Calculated properties

1. AlPtTi in P63/mmc: HSE06 electronic density of states near the Fermi level (within about 0.4 eV) 0.484 states/eV per atom
2. ordered Sn0.25Ge0.75 in I-42d, neutral H_i, periodic cell with 32 atoms: PBEsol electronic density of states near the Fermi level (within about 0.4 eV) 0.147 states/eV per atom
3. MoTi3Si4 in Cmc21: vdW-DF-C09 electronic density of states near the Fermi level (within about 0.4 eV) 0.590 states/eV per atom
4. VMn2GeN in I4/mcm: BEEF-vdW electronic density of states near the Fermi level (within about 0.4 eV) 0.854 states/eV per atom, spin polarization near the Fermi level -8.94 %, highest spin magnetic moment among all atomic sites 1.978 μ_B
5. WAl4 in P1, Bi substituting for W (11-fold site), 1 in 6: v2-sregTM electronic density of states near the Fermi level (within about 0.4 eV) 0.309 states/eV per atom
6. AlGa2Pt4Y in R-3m, In_Al, 1 out of 4: r2SCAN electronic density of states near the Fermi level (within about 0.4 eV) 0.269 states/eV per atom
7. Cu9Ag in P4/m, neutral V_Cu (next to 12 Cu), periodic cell with 30 atoms: HSE06 electronic density of states near the Fermi level (within about 0.4 eV) 0.229 states/eV per atom
8. ScYGe2 in Pmc21: r2SCAN+D3(BJ)-ATM electronic density of states near the Fermi level (within about 0.4 eV) 0.459 states/eV per atom
9. Ti3VC3 in Cmcm: r2SCAN (remark: doubtful: the average over energy may be far from the value at the Fermi level itself, and can even change the other way) electronic density of states near the Fermi level (within about 0.4 eV) 0.427 states/eV per atom
10. VNb3Ta4C8 in P2/m, neutral O_i, periodic cell with 32 atoms: r2SCAN+D3(BJ) electronic density of states near the Fermi level (within about 0.4 eV) 0.329 states/eV per atom
11. MnMg15 in P-6m2, neutral V_Mg (site 2 of 5), periodic cell with 48 atoms: r2SCAN electronic density of states near the Fermi level (within about 0.4 eV) 0.376 states/eV per atom, spin polarization near the Fermi level -14.30 %, total spin moment m_s of the cell 12.12 μ_B, highest spin magnetic moment among all atomic sites 4.096 μ_B
12. Co4LaB4 in P42/n: r2SCAN electronic density of states near the Fermi level (within about 0.4 eV) 0.509 states/eV per atom
13. GaSc17B36 in R-3m: r2SCAN electronic density of states near the Fermi level (within about 0.4 eV) 0.260 states/eV per atom
14. Zn8RhMg3 in Cm, neutral V_Zn (site 1 of 4), periodic cell with 36 atoms: PBEsol electronic density of states near the Fermi level (within about 0.4 eV) 0.272 states/eV per atom
15. InCu6Si in Pmm2: r2SCAN electronic density of states near the Fermi level (within about 0.4 eV) 0.278 states/eV per atom
16. MoWTa2N4 in P3m1: r2SCAN+rVV10 electronic density of states near the Fermi level (within about 0.4 eV) 0.286 states/eV per atom